Calculated properties

vdW-DF-cx run on HfH2SeS in C2/m finished: electron band mass = 0.47 m_e
DFT (LDA) run on ordered LiGaSe₀.₅Te₁.₅ in C2 (remark: doubtful) finished: electron band mass = 0.45 m_e
DFT-r2SCAN run on B4PAsSb2 in Pmm2 finished: electron band mass = 0.33 m_e
r2SCAN+D3(BJ)-ATM run on BaCaO₄Pd in P2/m finished: electron band mass = 1.85 m_e
r2SCAN+rVV10 run on NaSnAs in P63mc finished: electron band mass = 0.26 m_e
DFT-r2SCAN run on Ca4H7F in P-43m finished: electron band mass = 0.61 m_e
r2SCAN+rVV10 run on I₂Sr₂Te in R3̄m finished: electron band mass = 0.62 m_e
SCAN+rVV10 run on InIrMgTi in F4̄3m finished: electron band mass = 1.98 m_e
HISS run on Cl₆Fr₂Mn in Fm3̄m finished: electron band mass = 1.20 m_e
DFT-PBEsol run on CsAgPbF6 in P312 finished: electron band mass = 1.03 m_e
DFT-r2SCAN run on ordered Sr₀.₅Ca₀.₅S in R3̄m finished: electron band mass = 0.42 m_e
mBEEF run on AsGeInS in P3m1 finished: electron band mass = 0.15 m_e